negative-ion formation pathway Li(O2CH) + e⁻ → O2CH⁻ + Li in the gas phase
functional: B2GP-PLYP-D3(BJ)//ωB97X-D3(BJ)
remark: not checked against measurements
reaction threshold energy from thermochemistry at 0 K: 1.82 eV

amorphous In-Zn oxide (In:Zn = 1:1), Zn atom (bonded to 3 O and 1 H; to 4 O without the defect; 1.89 Å from the defect) at an O vacancy holding one H (charge +1; as H on metal; the missing O was bonded to 2 In and 1 Zn; nearest metals Zn at 1.9 Å, In at 1.9 Å, In at 2.1 Å, Zn at 3.4 Å and Zn at 3.5 Å)
functional: r2SCAN
remark: such values missed their lab check; a learned potential made the glass
⁶⁷Zn NMR quadrupolar coupling parameter C_Q: 35.4 MHz
asymmetry parameter η of the electric field gradient tensor: 0.01

amorphous mixed oxide of indium, gallium and zinc in the atomic proportions 3:1:2, H atom (of a hydroxyl; nearest O at 0.984 and 1.99 Å; its O has Zn at 2.09 Å (which has 4 O), In at 2.20 Å (5 O), In at 2.33 Å (6 O)) at interstitial H (charge -1; as a hydroxyl; nearest metals Zn at 2.3 Å, Zn at 2.5 Å, In at 2.8 Å, In at 2.8 Å and Zn at 2.9 Å)
functional: r2SCAN
remark: such values missed their lab check, which had only other elements; a learned potential made the glass; it may ionize in a larger cell; metals trap two of the electrons, and in HSE06 such forms are almost never as stable as charge +1
NQCC C_Q for ²H: 0.244 MHz
asymmetry parameter η of the electric field gradient tensor: 0.02

wurtzite AlN with zirconium substituted on 6.25% of cation sites and a compensating cation-vacancy concentration of 2.08% of cation sites, stress-free, Al44Zr3N48 SQS supercell, one configuration
functional: r2SCAN+rVV10
volume/cation: 21.28 Å3
c-to-a ratio: 1.574
average internal structural parameter u: 0.3876

gaseous SnPhCl3, name: trichloro(phenyl)tin
functional: ωB97M-V without VV10//ωB97X-D3(BJ)
magnitude of the dipole moment: 4.17 D

gas-phase reaction e + HfS → Hf⁺ + S + 2e
functional: r2SCAN-D4//ωB97X-D3(BJ)
remark: not checked against measurements; includes a large, rough spin-orbit shift; an atom's spin-orbit lowering may be too small
reaction threshold energy from thermochemistry at 0 K: 12.40 eV

gas-phase dissociative ionization e⁻ + AlH(OiPr) → Al(OiPr) + H⁺ + 2 e⁻
functional: r2SCAN-D4//ωB97X-D3(BJ)
remark: not checked against measurements
reaction threshold energy from thermochemistry at 0 K: 15.27 eV

gaseous Rh(acac)(CO), acac: acetylacetonate
functional: ωB97M-V//ωB97X-D3(BJ)
lowest-energy spin multiplicity: 1

AlN(0001), with NH2 on three in four of the top Al atoms and NH3 on the rest, reaction N-H* + MoCp2H2 → N-MoH(C5H5)2* + H2 (MoCp2H2 = bis(cyclopentadienyl)dihydridomolybdenum), 1.00 nm² cell
functional: r2SCAN+rVV10
remark: the polar slab has an unscreened field
lower limit of the transition-state imaginary frequency: 916 cm-1

polar o-phase of ZrO2 (space group Pca2_1) doped with Mo at 12.5% of cation sites and charge-balanced by vacancies on 6.25% of cation sites, unstressed, one Zr26Mo4O64 SQS, +P to −P along the lowest unconstrained path located, 32 f.u. switched
functional: r2SCAN+rVV10
V‡ per cation site: 34.49 Å3
computed E_g (at the transition state): 2.6 eV

gas-phase reaction V(CF3)Cl3 → VCl3 + CF3
functional: a collision-limit estimate on CCSD(T)//PBE0-D3(BJ)
remark: not checked against measurements; the program warned about an electronic state
upper bound on log10(k∞/s⁻¹) at 200 °C: -0.8
upper bound on log10(k∞/s⁻¹) at 300 °C: 2.7
upper bound on log10(k∞/s⁻¹) at 400 °C: 5.1

reaction Sc(CH3)Cp2* + H* → ScCp2* + CH4* on Al/Sc-terminated Al3Sc(111)
functional: rev-vdW-DF2
remark: this method missed its lab check; the barrier may be far too high, as the path may not begin at the reactant's lowest pose
E_act vs. separately adsorbed reactants: 1.41 eV

La3In4Ge (I4/mcm, #140), r2SCAN-optimized geometry
functional: r2SCAN
ballistic-limit conductance per cross-sectional area, current crossing the (001) plane: 0.253 ×10¹⁵ S/m²
ballistic-limit conductance per cross-sectional area, current crossing the (100) plane: 0.248 ×10¹⁵ S/m²
ballistic-limit conductance per cross-sectional area, current crossing the (110) plane: 0.246 ×10¹⁵ S/m²
ballistic-limit conductance per cross-sectional area, current crossing the (101) plane: 0.253 ×10¹⁵ S/m²
ballistic-limit conductance per cross-sectional area, current crossing the (111) plane: 0.246 ×10¹⁵ S/m²

reaction of Ga(CH3)3 with HCOOH to form Ga(HCOO)(CH3)2 and CH4 in the gas phase
functional: PW6B95-D3(BJ)//ωB97X-D3(BJ)
remark: the same calculation in ωB97M-V missed its lab check on activation energies
singlet TS enthalpy relative to isolated reactants (T = 298 K): -23.7 kJ mol⁻¹

aqueous conversion of [Co(C5H7O2)(H2O)4]⁺ (octahedral, quartet, ligand bound by 2 carbonyl O) to [Co(C5H7O2)(H2O)3]⁺ (trigonal bipyramidal, quartet, ligand bound by 2 carbonyl O), balanced by liquid water; ligand, in any protonation state: acetylacetonate
functional: r2SCAN-D4/SMD//B3LYP-D4 with no outer waters
remark: not checked against measurements
ΔG⦵ at 25 °C: 12.0 kJ mol⁻¹

amorphous SiO2 with 4.1 OH per nm², reaction O-H* + Ru(dmbd)(CO)3 → O-Ru(CO)3(dmbd·H)* (Ru(dmbd)(CO)3 = tricarbonyl(2,3-dimethylbutadiene)ruthenium) at a full inhibitor layer of butylphosphonic acid (bound by BuPO3H2 + OH* → PC4H10O3* + H2O; 3.4 per nm²), less one molecule per cell,, 1.45 nm² cell
functional: optB88-vdW//r2SCAN+rVV10
remark: not checked against measurements; an unconfirmed saddle; one patch of a glass that a learned potential made; the slab has a lower form
apparent barrier (transition state vs. separated reactants): 0.76 eV
ΔE‡ (from the adsorbed state): 1.92 eV

isomerization of adsorbed cyclo[BBB] to adsorbed open-chain BBB on the (211) surface of rhodium
functional: rev-vdW-DF2
remark: not checked against measurements; the surface itself rearranges
reaction energy relative to isolated adsorbed species, without coadsorbate interactions: -0.82 eV

wurtzite zinc(II) oxide (P63mc, #186), As-on-Zn substitution, defects of charge +1 at 1×10²⁰ cm⁻³, no scattering by free electrons or holes, mean over crystal directions
functional: r2SCAN + T-matrix and Boltzmann transport
remark: this method missed its lab check on dopants that give free carriers; the defect's scattering is probably a little low
phonon thermal conductivity at 300 K with defect-induced force-constant changes but no mass difference: 24.9 W/m·K

aqueous Si-H hydrolysis of the SiGe model cluster SiH(GeH3)2-H by H2O, neat H₂O, direct path not via an adduct, 3 added explicit H₂O
functional: ωB97M-V/SMD//B3LYP-D4
remark: this method missed its lab check
gas-phase electronic component of the free-energy barrier at 25 °C: 126.2 kJ mol⁻¹
implicit solvation contribution to the free energy barrier at 25 °C: -34.5 kJ mol⁻¹
ZPE contribution to ΔG‡ at 25 °C: -5.4 kJ mol⁻¹
thermal enthalpy term ΔH‡_therm of the Gibbs energy of activation at 25 °C: -3.0 kJ mol⁻¹
activation entropy term −TΔS‡ at 25 °C: 49.5 kJ mol⁻¹

non-crystalline InGaZnO4 carrying 6.9 OH per nm² of surface, C atom (in CO2; bonded to 2 O, and to O of the surface) of reacted CO2 (turned into CHO3 (with OH from the slab, on In and Zn)), adsorbed at an areal density of 0.86/nm²
functional: r2SCAN ΔSCF on r2SCAN+rVV10 geometries
remark: not checked against measurements; one small patch, and a learned potential made the glass; the surface is metastable, as it has a lower form; other products may be lower
C 1s BE shift, initial-state part (reference: C bonded to 2 O in gas-phase CO2): 0.07 eV

scission of surface-bound W(C2H4)F5 into surface-bound WF5 and C2H4 on W(110)
functional: harmonic transition-state theory on rev-vdW-DF2
remark: this method missed its lab check on barriers; the saddle is mainly another motion than the bond's breaking
log10(k_rev/s⁻¹) at 300 °C, per site at unit coverages: 0.4

freestanding (101)-oriented tetragonal ZrO2 (P42/nmc) thin film with a thickness of 5 cation layers, indexed in a 3.6 × 3.6 × 5.2 Å basis, double-sided replacement of oxygen with NH, 4 per side per 45 Å² cell
functional: r2SCAN+rVV10
remark: not checked against measurements
effective coordination number in cation layer 1 from the surface, averaged over both faces: 5.8
effective coordination number in cation layer 2 from the surface, averaged over both faces: 7.0
effective coordination number in cation layer 3 from the surface, averaged over both faces: 6.9

one N atom replacing one O atom in amorphous In-Zn oxide (In:Zn atomic ratio 1:3), O site with initial bond lengths O–Zn 1.95, 2.00, 2.03 Å and O–In 2.05 Å, Fermi level at the CBM, chemical potentials from ½N2 and ½O2
functional: DD-PBE0
remark: a learned potential made the glass; not checked against measurements, and a related check on crystals missed; a single hole may be bound too weakly; one site in one model
energy of formation for charge state 0: 4.88 eV

gaseous CdBr2, name: cadmium dibromide
functional: binary-encounter-Bethe (BEB) theory on Hartree-Fock orbitals with an ωB97M-V threshold
remark: not checked against measurements
peak electron-impact TICS: 11.9 Å²
E(σ_max) for electron-impact ionization: 66 eV